Within DFT-LDA, perovskite-phase BaTiO3 with Ce occupying 1 of the Ti sites in 8 formula units (sp. gr. R3m, zero-stress lattice held fixed, one domain at 0 K, pseudocubic a, b, c from shortest to longest) (remark: the same calculation in r2SCAN+rVV10 missed its lab check; the cell is polar, so this may be a frozen ferroelectric's response) is found to have a smallest principal static dielectric constant ε_s,min of 28.0, a middle principal value of the diagonalised static permittivity tensor of 44.9 and a largest principal static dielectric constant of 44.9.
Within r2SCAN+rVV10 with PBEsol's Born charges and ε∞, RP Ca5Ti4O13 (space group Cmc2_1, stress-free, a ≤ b (ideal Ruddlesden-Popper axes), single-domain crystal at 0 K under fixed strain) (remark: this method missed its lab check; functionals disagree over twofold along one direction; the cell is polar, so this may be a frozen ferroelectric's response) is found to have a smallest principal static dielectric constant ε_s,min of 41.8, a middle principal value of the diagonalised static permittivity tensor of 206 and a largest principal static dielectric constant of 270.
perovskite BaZrO3 with 1 Bi for Ba and 1 Na for Ba in 8 formula units (lowest arrangement found, stress-free, space group Pm, pseudocubic axes a ≤ b ≤ c, single domain at 0 K and fixed strain) was studied in GGA-PBEsol (remark: the same calculation in r2SCAN+rVV10 missed its lab check; a very soft mode makes the permittivity uncertain along one axis; the cell is polar, so this may be a frozen ferroelectric's response; its force constants are noisier than usual), where its smallest principal static dielectric constant ε_s,min equals 46.8, its middle principal value of the diagonalised static permittivity tensor equals 49.1 and its largest principal static dielectric constant equals 59.5.
perovskite SrZrO3 with 1 In for Zr and 1 F for O in 8 formula units (lowest arrangement found, stress-free, space group P1, pseudocubic axes a ≤ b ≤ c, single domain at 0 K and fixed strain) was studied in GGA-PBEsol (remark: the same calculation in r2SCAN+rVV10 missed its lab check; the cell is polar, so this may be a frozen ferroelectric's response), where its smallest principal static dielectric constant ε_s,min equals 28.0, its middle principal value of the diagonalised static permittivity tensor equals 31.0 and its largest principal static dielectric constant equals 36.0.
perovskite (SrZrO3)_8 containing 1 Zr-site Sc and 1 O-site F (0 K clamped monodomain response, lowest-energy atomic arrangement found, zero-stress geometry in P1, axes a_pc ≤ b_pc ≤ c_pc) was studied in DFT-LDA (remark: the same calculation in r2SCAN+rVV10 missed its lab check), where its smallest principal static dielectric constant ε_s,min equals 26.8, its middle principal value of the diagonalised static permittivity tensor equals 29.6 and its largest principal static dielectric constant equals 31.9.
RP Ba4Ti3O10 ((001) film at 0% biaxial strain, space group Fmm2, the ideal Ruddlesden-Popper cell's axes a ≤ b, single domain at 0 K and fixed strain) was studied in GGA-PBEsol (remark: the same calculation in r2SCAN+rVV10 missed its lab check; the cell is polar, so this may be a frozen ferroelectric's response), where its smallest principal static dielectric constant ε_s,min equals 39.1, its middle principal value of the diagonalised static permittivity tensor equals 46.1 and its largest principal static dielectric constant equals 73.8.
anatase TiO2 with 2 Y for Ti and 1 O vacancy in 24 formula units (lowest arrangement found, stress-free, space group Pm, the ideal anatase cell's axes a ≤ b, single domain at 0 K and fixed strain) was studied in r2SCAN+rVV10 with PBEsol's Born charges and ε∞ (remark: this method missed its lab check; functionals disagree over twofold along one direction; the cell is polar, so this may be a frozen ferroelectric's response), where its smallest principal static dielectric constant ε_s,min equals 24.8, its middle principal value of the diagonalised static permittivity tensor equals 52.2 and its largest principal static dielectric constant equals 56.5.
a MgO/ZnO superlattice (rock salt, (111) orientation) (P-3m1 symmetry, 2/1 cation layers per period, zero-stress geometry, a ≤ b ≤ c in pseudocubic notation, single-domain state at constant strain and 0 K) was studied in r2SCAN+rVV10 with PBEsol's Born charges and ε∞ (remark: not checked against measurements; r2SCAN+rVV10 misses the rise in permittivity seen in real (Be,Mg)O films), where its smallest principal static dielectric constant ε_s,min equals 11.8, its middle principal value of the diagonalised static permittivity tensor equals 12.8 and its largest principal static dielectric constant equals 12.8.